DFT results

Crystal; Case; Theory; Remark; Result
amorphous GaZnO_x (Ga/Zn = 1/2); O atom (neighbours Ga at 1.80 Å (which has 4 O), Ga at 1.89 Å (4 O), Zn at 1.98 Å (4 O)), defect-free, quenched sample 3; r2SCAN ΔSCF; "not checked against measurements; a learned potential made the glass"; O 1s core-level binding energy shift relative to the O average in the defect-free film 0.04 eV
the second transition state in the aqueous cleavage of the Ge-Ge bond of Ge(GeH3)(OH)2-GeH3 (a cluster model of germanium) by HF2⁻; "1 further explicit water, etchant at 1 mol/L, associative path; at this point: Ge-Ge breaks"; ωB97M-V/SMD//B3LYP-D4; -; "Wiberg bond order between the central Ge and the leaving Ge 0.08; IAO charge on the central Ge atom 1.37 e; IAO atomic charge on the departing Ge atom -0.38 e"